Calculated properties

Compound & Space group & Theory & Remark & Result \\
\hline
ZrTiSi & Fmmm & DFT (r2SCAN) & - & shear modulus μ 97 GPa; modulus of elasticity 235 GPa \\
Mo (110)–scheelite-structured CaMoO4 (001) interface & - & r²SCAN+rVV10 & - & separation between the metal and substrate slabs 1.78 angstrom \\
Cd3Zn13O2S14 & P-4m2 & hybrid DFT (HSE06) & - & calculated minimum direct band gap 1.45 eV; calculated band gap including spin-orbit coupling 1.43 eV \\
P42/mnm MgF2 (100) on a R-3m RbNdO2 (10-14) substrate & - & r²SCAN+rVV10 with HSE06 band edges & 4f levels left out & valence band offset Ev(film) − Ev(substrate) -4.78 eV; conduction band offset Ec(film) − Ec(substrate) 0.0596 eV \\
ScTaNi2Al2 & C2/m & DFT (r2SCAN) & - & E_f -0.52 eV atom⁻¹ \\
Zr2Ta2GaB6 & Cmmm & DFT (r2SCAN) & - & cell volume per atom 11.0 Å^3/atom \\
1L-HfS2/1L-PtO2 & - & r²SCAN+rVV10 with HSE06 band edges & this method failed a lab check: barrier for holes & valence band offset Ev(bottom layer) − Ev(top layer) -1.31 eV \\
InP/Al0.75Ga0.25As0.5Sb0.5 heterojunction (substrate: InP(001)) & - & HSE06 with spin–orbit coupling & - & conduction band offset Ec(second layer) − Ec(first layer) 0.704 eV; valence band offset Ev(first layer) − Ev(second layer) -0.531 eV; calculated band gap Eg of the first layer 1.38 eV; calculated band gap Eg of the second layer 1.56 eV \\
Fm-3m Ir2P (111)/Cmcm BaCu4S3 (010) & - & r²SCAN+rVV10 & - & shortest interfacial contact distance 2.58 angstrom; dipole-induced potential shift at the interface 2.47 eV \\
Fm-3m Ba2MgWO6 (100) on a Pnma YCuS2 (100) substrate & - & r²SCAN+rVV10 with HSE06 band edges & - & valence band offset Ev(film) − Ev(substrate) -3.19 eV; conduction band offset Ec(film) − Ec(substrate) -1.55 eV \\
Fm-3m Pt (111)/Pmn21 Cu3PSe4 (010) & - & r²SCAN+rVV10 & - & shortest interfacial contact distance 2.41 angstrom; dipole-induced potential shift at the interface 1.04 eV \\
Y2BiInTa2O12 & P2/c & DD-RSH-CAM with spin-orbit coupling & - & calculated energy gap 3.66 eV \\
Fm-3m SrCl2(110) on Pnma SrY2O4(001) & - & r²SCAN+rVV10 & - & interface separation energy 0.880 J/m^2; shortest interfacial contact distance 2.49 angstrom; dipole-induced potential shift at the interface 0.0817 eV \\
R-3m CdCl2(0001) on Pnma GeSe(100) & - & r²SCAN+rVV10 & - & interface separation energy 0.227 J/m^2; shortest interfacial contact distance 3.39 angstrom; dipole-induced potential shift at the interface -0.0747 eV \\
Fm-3m ZrB12 (100)/Fm-3m SrO (100) & - & r²SCAN+rVV10 & this method failed a lab check: work of separation & interface separation energy 2.16 J/m^2 \\
Au (111)/MoTe2 monolayer junction & - & r²SCAN+rVV10 with HSE06 band edges & this method failed a lab check: a barrier's change between two contacts, against spectra & n-SBH 0.623 eV; p-SBH 0.753 eV \\